Computed values

Crystal	Case	Theory	Remark	Segregation energy from a substitutional site in bulk Mo (negative if bound) [eV]
Sn at the Σ3 (112)[1-10] symmetric tilt grain boundary in bcc Mo	substituting on the most open Mo site, one solute atom per 0.73 nm²	r²SCAN	this method missed its lab check	-0.26